Simulation summary

F-covered W(110) at a coverage of 10.6 F atoms/nm², starting from the clean surface, in-plane supercell area: 0.85 nm2 by r2SCAN+rVV10 → mean Bader charge (added F bonded to 2 W) -0.70 e, mean F-W bond length (added F bonded to 2 W) 2.102 Å
TiN(111), with a full layer of O in the places of the next N, after adsorbing 19.4 F per nm², in-plane supercell area: 0.93 nm2 by r2SCAN+rVV10 (remark: a rebuilt layer, which a real surface needn't reach) → mean Bader charge (added F bonded to 2 Ti) -0.69 e, mean F-Ti bond length (added F bonded to 2 Ti) 1.994 Å
fluorinated α-Al$_{2}$O$_{3}$(0001) with 15.3 μ-F per nm², after adsorbing 5.8 HF/nm², in-plane supercell area: 1.37 nm2 by r2SCAN+rVV10 (remark: a rebuilt layer, which a real surface needn't reach) → mean Bader charge (added H bonded to 1 O) 0.67 e, mean H-O bond length (added H bonded to 1 O) 0.981 Å
originally adsorbate-free (101) facet of anatase TiO$_{2}$ after an uptake of 1.7 HCl per nm², in-plane supercell area: 1.16 nm2 by r2SCAN+rVV10 → mean Bader charge (added Cl bonded to 1 Ti) -0.59 e, mean Cl-Ti bond length (added Cl bonded to 1 Ti) 2.291 Å
initially bare NiSi(010), in the setting Pnma, whose b is the shortest axis, after adsorbing 14.2 H per nm², 1.13 nm² cell by r2SCAN+rVV10 (remark: a rebuilt layer, which a real surface needn't reach; the starting surface has a lower form) → mean Bader charge (added H bonded to 1 Si) -0.67 e, mean H-Si bond length (added H bonded to 1 Si) 1.486 Å
bare m-HfO$_{2}$(001) + 5.7 HF(ads)/nm² in a rearranged geometry, in-plane supercell area: 1.05 nm2 by r2SCAN+rVV10 (remark: a rebuilt layer, which a real surface needn't reach) → mean Bader charge (added H bonded to 1 O) 0.63 e, mean H-O bond length (added H bonded to 1 O) 0.971 Å
InP(110) slab, initially bare, with Cl surface coverage of 16.3 atoms per square nanometre, in-plane supercell area: 1.47 nm2 by r2SCAN+rVV10 (remark: a rebuilt layer, which a real surface needn't reach) → mean Bader charge (added Cl bonded to 1 P) -0.55 e, mean Cl-P bond length (added Cl bonded to 1 P) 2.053 Å
NiAl(110) slab, initially bare, with O surface coverage of 17.3 atoms per square nanometre, in-plane supercell area: 0.92 nm2 by r2SCAN+rVV10 (remark: a rebuilt layer, which a real surface needn't reach; r2SCAN+rVV10's magnetism here may be an artefact) → mean Bader charge (added O bonded to 2 Al) -1.68 e, mean O-Al bond length (added O bonded to 2 Al) 1.653 Å
hydroxylated rutile SnO2(110), with 4.7 terminal OH and 4.7 bridging OH per nm², after replacing 4.7 OH per nm² by F, in-plane supercell area: 1.29 nm2 by r2SCAN+rVV10 (remark: sensitive to the slab's thickness) → mean Bader charge (added F bonded to 1 Sn) -0.74 e, mean F-Sn bond length (added F bonded to 1 Sn) 1.957 Å
I-covered Ag(111) at a coverage of 4.6 I atoms/nm², starting from the clean surface, in-plane supercell area: 0.86 nm2 by r2SCAN+rVV10 → mean Bader charge (added I bonded to 3 Ag, in an fcc hollow) -0.30 e, mean I-Ag bond length (added I bonded to 3 Ag, in an fcc hollow) 2.879 Å
GaAs(110) slab, initially bare, with Cl surface coverage of 3.0 atoms per square nanometre, in-plane supercell area: 1.35 nm2 by r2SCAN+rVV10 (remark: a rebuilt layer, which a real surface needn't reach) → mean Bader charge (added Cl bonded to 2 Ga) -0.64 e, mean Cl-Ga bond length (added Cl bonded to 2 Ga) 2.446 Å
originally adsorbate-free Si(111) in the (2×2) adatom/rest-atom reconstruction, with 7.8 H nm⁻² added by adsorption, in-plane supercell area: 1.53 nm2 by r2SCAN+rVV10 (remark: a rebuilt layer, which a real surface needn't reach) → mean Bader charge (added H bonded to 1 Si) -0.66 e, mean H-Si bond length (added H bonded to 1 Si) 1.493 Å
α-quartz SiO$_{2}$(0001) with 9.7 geminal silanols per nm², after replacing 3.5 OH per nm² by Cl, in-plane supercell area: 1.44 nm2 by r2SCAN+rVV10 → mean Bader charge (added Cl bonded to 1 Si) -0.78 e, mean Cl-Si bond length (added Cl bonded to 1 Si) 2.027 Å
rearranged model of OH-containing a-Ta$_{2}$O$_{5}$ with HF adsorbed at an areal density of 3.1 nm⁻², in-plane supercell area: 1.27 nm2 by r2SCAN+rVV10 (remark: one patch of a glass that a learned potential made) → mean Bader charge (added F bonded to 1 Ta) -0.71 e, mean F-Ta bond length (added F bonded to 1 Ta) 1.926 Å
MoS$_{2}$ monolayer with O on 2.9 S sites per nm², in-plane supercell area: 1.40 nm2 by r2SCAN+rVV10 → mean Bader charge (added O bonded to 3 Mo) -1.05 e, mean O-Mo bond length (added O bonded to 3 Mo) 2.088 Å
initially bare CoSi2(111), ending in a Si-Co-Si trilayer, after adsorbing 16.4 F per nm², in-plane supercell area: 1.10 nm2 by r2SCAN+rVV10 (remark: a rebuilt layer, which a real surface needn't reach; r2SCAN+rVV10's magnetism here may be an artefact) → mean Bader charge (added F bonded to 1 Si) -0.86 e, mean F-Si bond length (added F bonded to 1 Si) 1.585 Å